We ran r²SCAN + T-matrix and Boltzmann transport on lithium replacing indium (LiIn) in GaInO4Zn in #160 (ordered structure, -2 charge state, defect concentration 1×10²⁰ cm⁻³, electron-phonon scattering neglected) (remark: this method missed its lab check on dopants that give free carriers; the defect's scattering is probably a little low; the real, disordered material conducts heat much less well; rough, as an atom is too loosely held to be harmonic) and found that its phonon thermal conductivity normal to the c-axis at 300 K is 20.8 W m-1 K-1 and its κph(300 K) along c is 16.9 W m-1 K-1. We ran rev-vdW-DF2 on the band of the O-H stretch of weakly hydrogen-bonded OH bonded to Si (one mode per cell) at the reacting site before the step O-H* + SiH2I2 → O-SiH2I* + HI on α-cristobalite SiO2(101) with 4.9 single silanols per nm² (1.6 nm² cell) and found that its bond length averaged over the stretching bonds is 0.981 Å. When the reaction Si-H* + MoO2Cl2 → Si-Cl* + MoHO2Cl on Si(100)-(2×1):H with one H per dimer atom (1.18 nm² surface unit cell) is calculated with HSE06-D3(BJ)//r²SCAN+rVV10 (remark: r2SCAN+rVV10 missed its lab check on barriers; a lower, reacted state exists), the ETS − EIS, with the adsorbed state as initial state (IS) is 0.95 eV.